Task: estimate the DD-PBE0 on HSE06 geometries result for W on Hf's site next to Y on Zr's site in HfZrO4 (Pc) (polar orthorhombic phase, Hf and Zr in alternate (001) planes, charge -1, spin 1, about C1 symmetry, nucleus: Zr with 7 O at 2.04 to 2.25 Å, 3.44 Å from the atom with the most spin).
Answer: integrated spin magnetization in the atom's Voronoi volume 0.005 electrons

Q: What does DD-PBE0 on HSE06 geometries give for substitutional Au adjacent to substitutional In in c-elemental silicon (charge -1, spin 1/2, about Cs symmetry, nucleus: Au with 3 Si at 2.35 to 2.39 Å and 1 In at 2.74 Å, part of the defect, 2.38 Å from the atom with the most spin)?
A: The integrated spin magnetization in the atom's Voronoi volume is 0.160 electrons.

Task: estimate the HSE06 result for C substituting for O adjacent to W substituting for Hf in monoclinic hafnium dioxide (charge -2, spin 1, on the O site with 4 Hf at a mean 2.20 Å, about C1 symmetry, nucleus: W with 1 C at 2.04 Å and 6 O at 2.07 to 2.23 Å, part of the defect and with the most spin).
Answer: integrated spin magnetization in the atom's Voronoi volume 1.398 electrons, s contribution to the site's PAW-sphere spin magnetisation 0.068 electrons, PAW-sphere p spin population of the atom 0.005 electrons, atomic d spin population ρ_d (PAW sphere) 1.314 electrons and f-orbital spin population in the atom's PAW sphere 0.001 electrons

Q: What does r2SCAN on HSE06 geometries give for Sc on Si's site next to interstitial F in 4H-SiC (P63mc) (4H polytype, charge -1, spin 1/2, on the quasi-cubic site of Si, about C1 symmetry, nucleus: Si with 4 C at 1.81 to 1.88 Å, 1.81 Å from the atom with the most spin) (remark: this charge is never the stable one)?
A: The integrated spin magnetization in the atom's Voronoi volume is 0.005 electrons.